| Formula | Theory | Remark | Result |
|---|---|---|---|
| a-Si0.54B0.38Zr0.08O1.81 | DFT-r2SCAN | a learned potential made the glass | static dielectric constant 4.44 |
| amorphous As16Ge13Se71 | DFT-r2SCAN | a learned potential made the glass | static dielectric constant 8.45 |
| a-B0.53Mg0.47O1.265 | r2SCAN+rVV10 | a learned potential made the glass | density 2.578 g/cm³; Young's modulus 86.6 GPa; mean coordination of the cations 4.07; mean bond length 1.774 Å; formation energy -2.75 eV/atom |
| a-As0.24Sb0.14Se0.62 | r2SCAN+D3 | a learned potential made the glass | formation energy -0.0657 eV/atom |
| a-Si18.2B9.5Al8.7O63.6 | r2SCAN with HSE06's shift | a learned potential made the glass | computed Tauc gap 7.16 eV; refractive index at 633 nm 1.509 |
| a-Ta0.71Ti0.29O2.355 | DFT-r2SCAN | a learned potential made the glass | static dielectric constant 22.8 |
| a-Sb0.23Se0.23S0.54 | r2SCAN+rVV10 | a learned potential made the glass | density 3.767 g/cm³; Young's modulus 17.2 GPa; mean bond length 2.409 Å; formation energy -0.0409 eV/atom |
| amorphous Ta53Al38Ti9 oxide | r2SCAN+rVV10 | a learned potential made the glass | density 6.021 g/cm³; Young's modulus 109 GPa; mean coordination of the cations 5.18; mean bond length 1.911 Å; formation energy -3.10 eV/atom |
| a-La0.47Si0.32Hf0.21O1.765 | DFT-r2SCAN | a learned potential made the glass | static dielectric constant 16.1 |
| a-Hf0.58Ti0.21Si0.11Y0.1O1.95 | r2SCAN with HSE06's shift | a learned potential made the glass | computed Tauc gap 4.48 eV; refractive index at 633 nm 2.077 |
| a-La0.38Al0.3Ge0.17Nb0.15O1.735 | r2SCAN with HSE06's shift | a learned potential made the glass | computed Tauc gap 4.81 eV; refractive index at 633 nm 1.945 |
| a-Al0.41Si0.26Mg0.19Sr0.14O1.465 | DFT-r2SCAN | a learned potential made the glass | static dielectric constant 8.09 |